Simulation summary

| crystal | space group | theory | result |
|---|---|---|---|
| Tl3Mg2VF9 | P-3m1 | r2SCAN+U | magnetisation 0.17 T |
| YRuIr | Imma | DFT (r2SCAN) | magnetisation 0.069 T; spin polarisation at Fermi level -6 % |
| V3CrMn4 | P4/mmm | DFT (r2SCAN) | magnetisation 0.13 T; spin polarisation at Fermi level 33 % |
| In$_{5}$S$_{8}$ | F$\bar{4}$3m | DFT (r2SCAN) | magnetisation 0.038 T; spin polarisation at Fermi level -96 % |
| Zr$_{2}$Rh$_{3}$Sn$_{2}$ | R3m | DFT (r2SCAN) | magnetisation 0.089 T; spin polarisation at Fermi level 97 % |
| PbYbF$_{5}$ | C2/c | DFT (r2SCAN) | magnetisation 0.12 T |
| tetragonal Ag₂RuF₆ | P4₂/mnm, tetragonal | DFT (r2SCAN) | magnetisation 0.17 T |
| TaCo2Ni | P4/mmm | DFT (r2SCAN) | magnetisation 0.22 T; spin polarisation at Fermi level -85 % |